FeCu2GeS4 (I-4) by r²SCAN → mean Bader effective charge Q_B of Cu 0.56 e, mean Bader effective charge Q_B of Fe 1.05 e, mean Bader effective charge Q_B of Ge 1.32 e, mean Bader effective charge Q_B of S -0.87 e
Fe6NiRh (Cmmm) by r²SCAN → mean Bader effective charge Q_B of Fe 0.21 e, mean Bader effective charge Q_B of Ni -0.36 e, mean Bader effective charge Q_B of Rh -0.89 e
SnPd2Ba2 (C2/c) by r²SCAN → mean Bader effective charge Q_B of Ba 1.17 e, mean Bader effective charge Q_B of Pd -0.92 e, mean Bader effective charge Q_B of Sn -0.49 e
Y4CuSe2S (P2/m) by r²SCAN → mean Bader effective charge Q_B of Y 1.70 e, mean Bader effective charge Q_B of Cu -2.04 e, mean Bader effective charge Q_B of Se -1.55 e, mean Bader effective charge Q_B of S -1.66 e